Computed values

Li6NaSbO6 (R-3m, No. 166); r2SCAN shifted to the HSE06 gap; refractive index for 589 nm light polarised normal to the c axis 1.72; index of refraction for c-polarized light (589 nm) 1.71
Hg3S2 (Fdd2, No. 43); r2SCAN+rVV10 shifted to the HSE06 gap; refractive index na at 589 nm 3.45; nb(589 nm) 3.28; index of refraction for c-polarized light (589 nm) 3.04
NaMgUBr6 (P-31c); r2SCAN+U shifted to the HSE06 gap; refractive index for 589 nm light polarised normal to the c axis 1.90; index of refraction for c-polarized light (589 nm) 1.85
UBa2Rb3Te6 (C2/m, No. 12); r2SCAN+rVV10 shifted to the HSE06 gap; refractive index at 589 nm nearly normal to the ab plane 2.39; nb(589 nm) 2.54; real part of the refractive index at 589 nm with the electric field 3° off the a axis 2.67